formula & space group & theory & magnetic moment per atom [μB per atom] \\
\hline
Ba$_8$Sr$_8$Ti$_{15}$GeO$_{48}$ & No. 107 & r2SCANh & 0.00 \\